Computed values

Crystal	Case	Functional	Remark	Lowest-formation-energy charge state with the Fermi level at the valence band edge of amorphous In$_2$O$_3$ [e]	Stable charge q with the Fermi energy at the amorphous In$_2$O$_3$ conduction-band edge [e]
single oxygen vacancy with an added NH unit near the amorphous HfO$_2$/amorphous In$_2$O$_3$ heterointerface	at a depth of 1.0 Å in amorphous HfO$_2$ from interface 1	DFT (r2SCAN)	one site in one model; shallow levels aren't counted; the passivant doesn't stay bonded at the defect; its depth differs with its charge	4	0.00